First-principles data

Compound	Space group	Functional	Result
tetragonal BiCe₂N₂	I4/mmm	r2SCAN+rVV10	total magnetic moment per atom 0.00 μB/atom
Au/Ag(111) surface strained by −1%	-	RPBE	d-band center -3.49 eV; minimum site-exchange energy with the second layer -0.06 eV; offset of OH above the linear scaling relation 0.08 eV
rhombohedral RhLaBa₃O₆	R3̄c	r²SCAN	total magnetic moment per atom 0.00 μB/atom
KBaPt3Sb3	P-6	r2SCAN+rVV10	heat of formation -0.45 eV per atom